zircon-type ZrSiO4 (100) contacted by cubic PtAl (111) / r2SCAN+rVV10 with HSE06 band edges (remark: this method failed a lab check: a barrier's change between two metals on one substrate) / Schottky barrier to the conduction band 1.92 eV / Schottky barrier to the valence band 4.57 eV
LaSi2 on ZnSe(110) / r2SCAN with HSE06 band edges (remark: this method failed a lab check: a barrier's change between two contacts on one III–V crystal; this method failed a lab check: a barrier's change between two nitrides or other such compounds on Si or Ge) / Schottky barrier to the conduction band 1.07 eV / Schottky barrier to the valence band 1.22 eV